DFT results

crystal; space group; system; theory; me* [m0]
KBiTi2O6; #12; using the KBiZr2O6 cell parameters; PBEsol+U; 1.70